DFT results

LiAg3In4Te8 (P-4)
functional: r²SCAN
density ρ: 5.54 g cm⁻³
energy above the lowest-energy combination of other phases: 0 meV/atom
cohesive energy E$_{c}$: 2.85 eV/atom

Th2Si (I4/m)
functional: r²SCAN
density ρ: 9.99 g cm⁻³
cohesive energy E$_{c}$: 6.07 eV/atom
density of states at the Fermi level: 0.634 per eV per atom

CsAlC$_{2}$N$_{4}$ (P4$_{1}$22, No. 91)
functional: r²SCAN
density ρ: 2.71 g cm⁻³
energy above the lowest-energy combination of other phases: -40 meV/atom
cohesive energy E$_{c}$: 5.47 eV/atom

NbBeSi (P63/mmc)
functional: r²SCAN
density ρ: 5.58 g cm⁻³
energy above the lowest-energy combination of other phases: 60 meV/atom
cohesive energy E$_{c}$: 5.41 eV/atom
density of states at the Fermi level: 0.32 per eV per atom

Ga$_{2}$GeTe (Pmn2$_{1}$, No. 31)
functional: r2SCAN+rVV10
density ρ: 5.37 g cm⁻³
cohesive energy E$_{c}$: 3.32 eV/atom
density of states at the Fermi level: 0.031 per eV per atom

MgTi2O4 (P41)
functional: r2SCAN+U
density ρ: 3.90 g cm⁻³
energy above the lowest-energy combination of other phases: -13 meV/atom
lab value: MgTi2O4 (spinel, Fd-3m): density = 4.05 g/cm³ (pycnometry)

Cu2SiTe2Se (Cmc21)
functional: r²SCAN
density ρ: 5.62 g cm⁻³
energy above the lowest-energy combination of other phases: 63 meV/atom
cohesive energy E$_{c}$: 3.41 eV/atom

AlSi$_{4}$C$_{4}$N (P3m1, No. 156)
functional: r²SCAN
density ρ: 3.23 g cm⁻³
energy above the lowest-energy combination of other phases: 26 meV/atom
cohesive energy E$_{c}$: 6.29 eV/atom